First-principles data

PBEsol predicts that the point defect Se$_{Te}$[0] in Cd$_{3}$SeTe$_{2}$ (space group C2) (24-atom supercell, referenced to the pure elements) has a formation energy of -0.32 eV.
PBE+D3(BJ) gives NbMoO4 (space group P1) a computed band gap of 0.00 eV.
PBE predicts that the (100) surface of PtAl2 (space group I4/mcm) (6.1 Å film) (remark: doubtful) has a density of states within about 0.2 eV of the Fermi level of 0.486 states/eV per atom.
PBEsol gives scheelite-type YCrO$_{4}$ a density of states within about 0.4 eV of the Fermi level of 0.353 states/eV per atom, a spin polarisation near the Fermi level of 95.48 % and a largest spin moment on one atom of 0.748 μB.